According to r²SCAN, YPt₄Au (F-43m) has a wavelength at the reflectance minimum of 640 nm and a R_min at the reflectivity dip of 49 %.

According to r²SCAN, MgPt₁₂B₄ (Im-3) has a wavelength at the reflectance minimum of 440 nm and a R_min at the reflectivity dip of 44 %.

According to r²SCAN, BaIr₆Al₁₂ (R-3m) has a wavelength at the reflectance minimum of 690 nm and a R_min at the reflectivity dip of 32 %.

According to r²SCAN, Ca₅AuZn₄ (P4/mmm) has a wavelength at the reflectance minimum of 600 nm and a R_min at the reflectivity dip of 42 %.

At the r²SCAN level, Ti₄GeC₂S (P-6m2) shows a wavelength at the reflectance minimum of 420 nm and a R_min at the reflectivity dip of 39 %.

At the r2SCAN+rVV10 level, IrIBr₆ (C2/m) shows a wavelength at the reflectance minimum of 550 nm and a R_min at the reflectivity dip of 16 %.

According to r²SCAN, Cu4InGe (F-43m) has a wavelength at the reflectance minimum of 520 nm and a R_min at the reflectivity dip of 65 %.

According to r²SCAN, Heusler Ni2MnSn (Fm-3m) has a wavelength at the reflectance minimum of 480 nm and a R_min at the reflectivity dip of 34 %.

According to r²SCAN, Ti3CuC (Cmcm) has a wavelength at the reflectance minimum of 440 nm and a R_min at the reflectivity dip of 40 %.

At the r²SCAN level, TiFe₂Rh (F-43m) shows a wavelength at the reflectance minimum of 390 nm and a R_min at the reflectivity dip of 53 %.

At the r²SCAN level, ZrFe4Sb (F-43m) shows a wavelength at the reflectance minimum of 650 nm and a R_min at the reflectivity dip of 56 %.

At the r²SCAN level, La₂PdPt₄Al₃ (P-4m2) shows a wavelength at the reflectance minimum of 500 nm and a R_min at the reflectivity dip of 43 %.

At the r²SCAN level, Zr₆CoBi₂ (P-62m) shows a wavelength at the reflectance minimum of 450 nm and a R_min at the reflectivity dip of 44 %.

At the r²SCAN level, Cr₅Al (Cmmm) shows a wavelength at the reflectance minimum of 520 nm and a R_min at the reflectivity dip of 48 %.

According to r²SCAN, Sc₂Au₄ZnIn (R-3m) has a wavelength at the reflectance minimum of 440 nm and a R_min at the reflectivity dip of 43 %.

According to r²SCAN, ScNbFe₂ (Fm-3m) has a wavelength at the reflectance minimum of 480 nm and a R_min at the reflectivity dip of 52 %.

At the r²SCAN level, La₂NSe (R3m) shows a wavelength at the reflectance minimum of 600 nm and a R_min at the reflectivity dip of 18 %.

At the r2SCAN+rVV10 level, Ag₂HgGeSe₄ (I-42m) shows a wavelength at the reflectance minimum of 470 nm and a R_min at the reflectivity dip of 24 %.

According to r²SCAN, Cu₅Si₂ (Cmcm) has a wavelength at the reflectance minimum of 470 nm and a R_min at the reflectivity dip of 46 %.

According to r²SCAN, Zr₃CuAl₃Ge₂ (P-62m) has a wavelength at the reflectance minimum of 720 nm and a R_min at the reflectivity dip of 52 %.

According to r²SCAN, La₂Au₂Ga (P4/mbm) has a wavelength at the reflectance minimum of 430 nm and a R_min at the reflectivity dip of 42 %.

At the r2SCAN+rVV10 level, La2PbSb (Cmcm) shows a wavelength at the reflectance minimum of 530 nm and a R_min at the reflectivity dip of 40 %.

According to r²SCAN, Zn₂Ga₈Al (C2/m) has a wavelength at the reflectance minimum of 670 nm and a R_min at the reflectivity dip of 74 %.

According to r²SCAN, Ca₃Ag₂InAl₆ (R-3m) has a wavelength at the reflectance minimum of 400 nm and a R_min at the reflectivity dip of 56 %.

At the r²SCAN level, ScPd (Pm-3m) shows a wavelength at the reflectance minimum of 440 nm and a R_min at the reflectivity dip of 19 %.

According to r²SCAN, Sr6BiO8 (Fm-3m) has a wavelength at the reflectance minimum of 440 nm and a R_min at the reflectivity dip of 9 %.

At the r²SCAN level, La₂Ir (Pnma) shows a wavelength at the reflectance minimum of 560 nm and a R_min at the reflectivity dip of 43 %.

At the r2SCAN+rVV10 level, rhombohedral graphite (C) shows a wavelength at the reflectance minimum of 460 nm and a R_min at the reflectivity dip of 23 %.

According to r²SCAN, La₂CoGaSn (P4/mmm) has a wavelength at the reflectance minimum of 610 nm and a R_min at the reflectivity dip of 49 %.

At the r²SCAN level, MgTa₂Co₂ (P4/mbm) shows a wavelength at the reflectance minimum of 520 nm and a R_min at the reflectivity dip of 52 %.

At the r²SCAN level, Y₂Ru₅GeB₂ (P4/mbm) shows a wavelength at the reflectance minimum of 520 nm and a R_min at the reflectivity dip of 40 %.

At the r²SCAN level, Mn₃Pt (I4/mmm) shows a wavelength at the reflectance minimum of 390 nm and a R_min at the reflectivity dip of 46 %.